DFT results

formula	symmetry	case	theory	separation between the antimony atom and each of its 4 nearest indium atoms [Å]	longitudinal force constant Φ$_{L}$(Sb–In) for the 4 In atoms nearest to Sb [eV/Å²]
zinc-blende InAs	F-43m	Sb on As's site, neutral	HSE	2.77	5.7